Calculated properties

Calculations on VNiSi (space group P6_3/mmc) with RPA@r²SCAN yield an E_form of -0.4 eV per atom.